Formula & Space group & Functional & Result \\
\hline
La$_2$SeS & R$\bar{3}$m & r2SCAN meta-GGA & net magnetic moment 0.0 μB/atom \\
Cs$_2$LaSmS$_4$ & Pmma & r2SCAN meta-GGA & volume 32 Å³/atom \\